Simulation summary

CaNiZn4 (P-6m2) by BLYP -> formation energy per atom -0.30 eV/atom
Al3BiInP3 (P3m1) by HSE -> formation energy per atom -0.36 eV/atom
LaPtTe (P-6m2) by GGA-PBEsol -> formation energy per atom -1.16 eV/atom
Br2Cl2Li2Mg (Cmmm) by BLYP (remark: doubtful: it includes the strain energy of another functional's geometry) -> formation energy per atom -1.78 eV/atom
BaCa2Zn3O3S3 (R3) by MACE-MPA-0 (machine-learned potential) -> formation energy per atom -1.88 eV/atom
AlAs3In3P (R3m) by HSE -> formation energy per atom -0.41 eV/atom
BaMgO8Si2Zn2 (P-3) by SevenNet-l3i5 (machine-learned potential) -> formation energy per atom -2.48 eV/atom
Ag2CdSe4Si (Pmn21) by PET-OMat-S (machine-learned potential) -> formation energy per atom -0.37 eV/atom
AgCuSnTe4Zn (I-4) by r²SCAN -> formation energy per atom -0.26 eV/atom
ScAs3Se4Te2 (Cm) by r2SCAN+rVV10 (remark: doubtful: it includes the strain energy of another functional's geometry) -> formation energy per atom -0.47 eV/atom
CuRuSnZn (F-43m) by HSE -> formation energy per atom -0.02 eV/atom
CGa3GeN3 (Pm) by PET-OMat-S (machine-learned potential) -> formation energy per atom -0.26 eV/atom
BaIr2Ru (R3m) by r²SCAN -> formation energy per atom 0.05 eV/atom
KNaS (F-43m) by PET-OMAD-S (machine-learned potential) -> formation energy per atom -1.03 eV/atom
Al3PtTa2 (R-3m) by GGA-PBEsol -> formation energy per atom -0.60 eV/atom
BiInTe2 (R3m) by DFT-LDA (remark: doubtful: it includes the strain energy of another functional's geometry) -> formation energy per atom -0.14 eV/atom
InGaBAlP4 (Pm) by HSE -> formation energy per atom -0.27 eV/atom
SrB2C2 (P4/mbm) by r²SCAN -> formation energy per atom -0.41 eV/atom
CdPbSTe (R3m) by r²SCAN -> formation energy per atom -0.53 eV/atom
Al3Hf2Ti2 (P6/mmm) by BLYP -> formation energy per atom -0.25 eV/atom
Mg3NiSc4 (Im-3m) by BEEF-vdW -> formation energy per atom -0.07 eV/atom
AlAs2Ga3N2 (Cm) by PET-OMat-S (machine-learned potential) -> formation energy per atom -0.21 eV/atom
BGaNP (Pmc21) by PET-OMat-S (machine-learned potential) -> formation energy per atom -0.34 eV/atom
Al3CoNi2Zr3 (P-62m) by HSE -> formation energy per atom -0.58 eV/atom
C3NNb2Ti2 (Cmmm) by BEEF-vdW -> formation energy per atom -0.91 eV/atom
AgCu2Mg3 (P-3m1) by PET-OMat-S (machine-learned potential) -> formation energy per atom -0.13 eV/atom
AlAu2CaGa (I-4m2) by PET-OMAD-S (machine-learned potential) -> formation energy per atom -0.60 eV/atom
CaF5Ti (C2/c) by HSE -> formation energy per atom -3.86 eV/atom
Al3N2P (P3m1) by r2SCAN-L -> formation energy per atom -1.00 eV/atom
Hf5Ta (P-62m) by HSE -> formation energy per atom 0.10 eV/atom
Ti2TaVGe2 (P-4m2) by r²SCAN -> formation energy per atom -0.57 eV/atom
PtTa6W (I4/mmm) by HSE -> formation energy per atom -0.26 eV/atom